{"compound": "amorphous GaZnO_x (Ga/Zn = 1/1)", "system": "O atom (of those within 4 Å) whose 1s level changes most at an O vacancy (charge +2)", "method": "r²SCAN ΔSCF", "remark": "not checked against measurements; a learned potential made the glass; most sites include a lasting rearrangement of the glass", "O 1s ΔBE spread (1σ over 36 sites) [eV]": 0.57}
{"compound": "amorphous In-Ga oxide (In:Ga = 3:1)", "system": "hydroxyl's O at interstitial H (charge +1)", "method": "LAK ΔSCF on r²SCAN geometries", "remark": "a learned potential made the glass; some sites aren't minima in HSE06; some sites include a lasting rearrangement of the glass", "O 1s ΔBE spread (1σ over 33 sites) [eV]": 0.38}